First-principles data

With HISS, we obtain for Ge2SbS3 (P-1) a density of states within about 0.4 eV of the Fermi level of 0.157 states/eV per atom.
Calculations on a neutral vacancy on the Nb sublattice (VNb) in ScNbSi (I4/mmm) (supercell size: 30 atoms) with HSE yield a density of states within about 0.4 eV of the Fermi level of 0.655 states/eV per atom.
Calculations on Au3Cu (Pm-3m) with optB86b-vdW yield a density of states within about 0.4 eV of the Fermi level of 0.295 states/eV per atom.
With GGA-PBEsol, we obtain for a Fe substitutional on Mo (FeMo) in Mo2C (P-31m) (1/18 substitution) a density of states within about 0.4 eV of the Fermi level of 0.652 states/eV per atom, a spin polarisation near the Fermi level of -4.14 %, a net spin moment of the cell of 1.805 μB and a largest spin moment on one atom of 1.673 μB.